DFT results

RPBE ΔSCF on r2SCAN+rVV10 geometries gives a surface Ru atom (bonded to 6 Al and 4 Ru, and to I of the adsorbate; 0.1 Å above the adsorbate-free surface's top heavy atom; one of 5 alike) beside reacted SiI4 (split into ISi (on Ru) and 3 × I (on Ru)) on bare RuAl(110) (coverage 1.00 per nm²) (remark: its lab check passed, but had no case like this; other products may be lower) a ΔEB(Ru 3d5/2) relative to the substrate line of 0.07 eV.